short-circuited W(110)/Pca2_1-Hf0.5Zr0.5O2(001)/W(110) heterostructure, 8 cation planes thick, ordered alloy, bcc W strained to fit the film, abrupt single-domain model, polarization counted from cubic fluorite, with 1/2 H added for each outermost cation at its top interface, polarized toward the top interface, at the interface that the polarization points away from by r2SCAN+rVV10 (remark: not checked against measurements) => areal density of contacts between hafnium in the film and tungsten in the electrode 15.1 per nm², shortest Hf(film)–W(electrode) distance 2.95 angstrom, average Hf(film)–W(electrode) bond length 3.52 angstrom